| formula | space group | case | theory | remark | p-projected spin magnetization within the atom's PAW sphere [electrons] |
|---|---|---|---|---|---|
| monoclinic HfO₂ | P2₁/c, monoclinic | tin substitutional on hafnium complexed with an oxygen vacancy defect (SnHf–VO), charge -1, spin 1/2, on the O site with 3 Hf at a mean 2.08 Å, about C1 symmetry, nucleus: O with 2 Hf at 2.00 to 2.09 Å and 1 Sn at 2.12 Å, 2.12 Å from the atom with the most spin | HSE06 hybrid DFT | - | 0.023 |
| β-Si₃N₄ | - | platinum substitutional on silicon (PtSi), charge +1, spin 1/2, about Cs symmetry, nucleus: N with 3 Si at 1.71 to 1.73 Å, 4.39 Å from the atom with the most spin | HSE06 hybrid DFT | - | 0.019 |
| quartz (SiO₂) | P3₂21, trigonal | oxygen self-interstitial complexed with the oxygen self-interstitial (Oᵢ–Oᵢ), charge +1, spin 1/2, about C2 symmetry, nucleus: O with 1 O at 1.16 Å, part of the defect and with the most spin, mean of 2 alike | HSE06 hybrid DFT | - | 0.429 |
| α-Al₂O₃ | - | carbon substitutional on aluminum complexed with an aluminum vacancy defect (CAl–VAl), charge +3, spin 5/2, about C1 symmetry, nucleus: O with 3 Al at 1.86 to 1.94 Å, 4.12 Å from the atom with the most spin, mean of 2 alike | HSE06 hybrid DFT | - | 0.635 |
| sinoite (Si₂N₂O) | - | oxygen-on-nitrogen antisite complexed with the hydrogen interstitial (O_N–Hᵢ), charge +1, spin 1/2, about C1 symmetry, nucleus: N with 3 Si at 1.69 to 1.75 Å, 2.53 Å from the atom with the most spin | HSE06 hybrid DFT | this charge is never the stable one | 0.022 |